Computed values

crystal, symmetry, functional, elastic tensor component C45 [GPa], elastic tensor component C46 [GPa], elastic tensor component C56 [GPa]
triclinic Gd4Hf3O12, "P-1, #2", r²SCAN, 4.2, 2.0, 7.1